Simulation summary

formula, symmetry, case, functional, remark, mode-averaged phonon-defect scattering rate at ν = 2 THz [ns⁻¹], mode-averaged phonon-defect scattering rate at ν = 3 THz [ns⁻¹], mode-averaged phonon-defect scattering rate at ν = 4 THz [ns⁻¹], mode-averaged phonon-defect scattering rate at ν = 6 THz [ns⁻¹], mode-averaged phonon-defect scattering rate at ν = 8 THz [ns⁻¹], mode-averaged phonon-defect scattering rate at ν = 12 THz [ns⁻¹]
4H-SiC, P63mc, "F on C's site, 4H polytype, hexagonal (h) C site, neutral, 1 unpaired electron, F relaxed off the site, 1e20 defects/cm³", HSE06 (partly with r²SCAN force constants) + T-matrix and Boltzmann transport, "the same calculation in r2SCAN missed its lab check; leaves out scattering by the defect's spin or reorientation; from a small supercell, whose images affect the defect strongly; rough, as a distortion around the defect is nearly unstable", 1.1, 13, 230, 120, 150, 110